Simulation summary

Compound; Symmetry; System; Method; Result
Na3IrAu2Sn3; P-62m; -; r2SCAN; volume 21.4 Å³/atom
Cs₃LuH₆; P-1; -; DD-RSH-CAM; calculated band gap by DD-RSH-CAM 5.32 eV
ditantalum pentoxide; P6/mmm; -; r2SCAN; bulk modulus 153 GPa
RbAgUS₃; Cmcm; -; r2SCAN+rVV10; "density 5.68 g/cm³; energy above competing phases -38 meV/atom; cohesive energy 4.61 eV/atom"
RaBaPt; F-43m; -; r2SCAN+rVV10; net magnetic moment 0.00 μB/atom
lead pyrotantalate (110); Ima2; -; r2SCAN+rVV10; surface energy 1.04 J/m2
LiAl₅As₄Se₂; Pmc2₁; -; r2SCAN+rVV10; net magnetic moment 0.00 μB/atom
SbS2; C2/m; -; r2SCAN+D4; "density 4.26 g/cm³; energy above competing phases 9 meV/atom"
K₂MgHfS₄; I-42m; -; r2SCAN+rVV10; "density 3.46 g/cm³; energy above competing phases 101 meV/atom; cohesive energy 4.46 eV/atom"
TiFe2Ni8Ga4Ge; P4/mmm; -; r2SCAN; "shear modulus 51 GPa; Young's modulus 141 GPa"
Ni5PtZn2; I4/mmm; (001) surface; r2SCAN+rVV10; surface energy 2.33 J/m2
Li₂AgSb; F-43m; -; r2SCAN+rVV10; net magnetic moment 0.00 μB/atom